Computed values

PBEsol ΔSCF on r2SCAN+rVV10 geometries predicts that a surface Ge atom (bonded to 3 Ge, and to C of the adsorbate; 0.4 Å below the adsorbate-free surface's top heavy atom) beside reacted InMe3 (split into C2H6In (on Ge) and CH3 (on Ge)) on clean Ge(100)-p(2×2) surface with asymmetric dimers (coverage 0.78 per nm²) (remark: its lab check passed, but had no case like this; a 3p hole stands in for the 3d one; other products may be lower) has a Ge 3d5/2 core ionization energy (relative to the vacuum level of the surface with no adsorbate, calibrated using one experimental peak) of 33.77 eV and a ΔEB(Ge 3d5/2) relative to the substrate line of -0.05 eV.